Calculated properties

Task: estimate the ωB97X-D3(BJ) result for gaseous SnH2(NMe2)2⁻ (doublet, anion of: bis(dimethylamido)dihydridotin) (remark: the ion is at best metastable).
Answer: Hirshfeld charge on Sn 0.17 e, lowest Hirshfeld charge on a terminal H atom bonded to the central Sn -0.18 e, highest Hirshfeld charge on a terminal H atom bonded to the central Sn -0.16 e, lowest charge on any dimethylamino ligand from Hirshfeld population analysis -0.42 e, highest Hirshfeld charge on an NMe2 ligand -0.41 e and Hirshfeld spin density on Sn 0.52